DFT results

HSE06 predicts that the (101) surface of chalcopyrite AgAlSe2 (I-42d) (ending in Se over Al, from the bulk band edges) has a conduction band minimum below the vacuum level of 4.15 eV. r2SCAN gives the (111) facet of cubic Mg2RuH6 (magnesium ruthenium hydride) (#225) (terminated by MgH3 over Ru, from the bulk band edges) an ionization energy of 5.71 eV. r2SCAN+rVV10 with HSE06 band edges gives the point defect S_{Cl} in monoclinic silver tetrachloroaurate (AgAuCl4) (#15) (at (0.12, 0.02, 0.41), Wyckoff 8f, μi from equilibrium with the crystal's decomposition phases) a defect formation energy at mid-gap of 0.90 eV. r2SCAN+rVV10 with HSE06 band edges gives the point defect Al_{Si} in tetragonal Cd2SnSiAs4 (#82) (growth conditions giving the lowest defect formation energy) a formation energy at the VBM for charge state 0 of 0.73 eV and a formation energy at the VBM for charge state -1 of 0.75 eV. r2SCAN+rVV10 predicts that the (110) surface of SrBi3 (Pm-3m) (ending in half a plane of SrBi over 2 Bi) has a work function of 3.32 eV. r2SCAN with HSE06 band edges gives the point defect V_{O} in orthorhombic dithorium oxide phosphate (Th2O(PO4)2) (#64) (on the 4a site, fractional coordinates 0, 0, 0) a number of unpaired electrons (q = +2) of 0.00, a number of unpaired electrons (q = +1) of 1, a number of unpaired electrons (q = 0) of 0.00 and a number of unpaired electrons (q = -1) of 1. r2SCAN+rVV10 with HSE06 band edges gives the point defect Si_{P} in hexagonal SrIn2P2 (strontium indium phosphide) (#194) (growth conditions giving the lowest defect formation energy) a formation energy at the VBM for charge state 0 of 0.88 eV and a formation energy at the VBM for charge state -1 of 0.89 eV. r2SCAN predicts that a dilute Cu impurity in hexagonal MnPtGa (remark: it replaces Pt; with a chemical potential of -1.49 eV for the replaced atom) has a dissolution energy from the elemental solute of -0.03 eV. r2SCAN+rVV10 with HSE06 band edges predicts that the point defect S_{Bi} in rhombohedral Bi2Se2S (#160) (on the 3a site, fractional coordinates 0, 0, 0.2) has a ZPL for capture of a valence-band hole (initial charge state 0) of 0.74 eV, a relaxation energy E_rel (hole capture, initial charge 0) of 0.44 eV, a mean phonon energy ħω for hole capture at q = 0 of 11 meV, a lower bound to the Huang-Rhys S factor for hole capture at a centre in charge state 0 of 41.3 and a classical barrier for nonradiative hole capture in charge state 0 of 0.05 eV. r2SCAN+U gives the neutral point defect V_{O} in sarcopside-type nickel(II) phosphate (4e (0.45, 0.7, 0.83), O-rich environment) a ΔEf of 4.87 eV. r2SCAN+rVV10 gives the (01-1) facet of triclinic Cs4Re6(CN)4S9 (#2) (terminated by N over N and Cs, from the bulk band edges) a conduction band minimum below the vacuum level of 2.72 eV. r2SCAN with HSE06 band edges predicts that the point defect V_{Be} in tetragonal Cd4BeS5 (cadmium beryllium sulfide) (#82) (remark: further charges may be stable) has a number of unpaired electrons (q = +4) of 0.00, a number of unpaired electrons (q = +2) of 0.00, a number of unpaired electrons (q = 0) of 0.00, a number of unpaired electrons (q = -1) of 1 and a number of unpaired electrons (q = -2) of 0.00. DD-RSH-CAM gives the point defect Sr_{In} in indium phosphide (InP) a (0/+) charge transition level above the VBM of 0.39 eV, a (0/+) charge transition level below the CBM of 1.06 eV, a (-/0) charge transition level above the VBM of 0.47 eV and a (-/0) charge transition level below the CBM of 0.99 eV. HSE06 gives Co on In's site in ZnInGaO4 (R3m) (remark: further charges may be stable) a (0/+) charge transition level above the VBM of 0.68 eV, a (0/+) charge transition level below the CBM of 2.35 eV, a (-/0) charge transition level above the VBM of 1.81 eV and a (-/0) charge transition level below the CBM of 1.22 eV. r2SCAN+rVV10 with HSE06 band edges gives the point defect Mg_{Cu} in tetragonal AgCuCdGeSe4 (#82) (growth conditions giving the lowest defect formation energy) a formation energy at the VBM for charge state +1 of -0.10 eV and a formation energy at the VBM for charge state 0 of 0.71 eV. r2SCAN with HSE06 band edges predicts that the point defect O_{i} in triclinic barium zinc pyrophosphate (BaZnP2O7) (#2) (remark: further charges may be stable) has a number of unpaired electrons (q = +1) of 1, a number of unpaired electrons (q = 0) of 0.00 and a number of unpaired electrons (q = -2) of 0.00.